Simulation summary

Compound; Space group; Theory; Compression modulus [GPa]
Ba6IrO8; Fm-3m; r2SCAN; 82
Ti5Re4; P-3m1; r2SCAN; 200
Mg3 Na6 Se12 Si4; P2; r²SCAN+rVV10; 37
ordered Cs0.5Na0.5LuTe2; R-3m; r²SCAN+rVV10; 34
Mg1 O6 Pm1 Si1 Sm1; P21; r2SCAN; 176
Al5 Ge1 Ti2; P-4m2; r2SCAN; 117
Nb1 Sn2; I4/mcm; r2SCAN; 103
Cu7 P4 Ta1; P-43m; r2SCAN; 132
Al6 Ge1 Os4 Zn1; P2; r2SCAN; 206
Lu8 N6 Zr7; R-3m; r2SCAN; 114
Na7 O6 P1; Cm; PBEsol; 42
Be7 Li2 Nb2 O11; P3m1; r2SCAN; 195
O16 Pb1 Sn3 Zn8; P2; r²SCAN+rVV10; 164
Al1 Ir1 Sr2; R3m; r²SCAN+rVV10; 31
AsTeS2; P1; r²SCAN+rVV10; 8
Ba4 Cu5 Nd2 O14 Ta1; Pmm2; r2SCAN; 109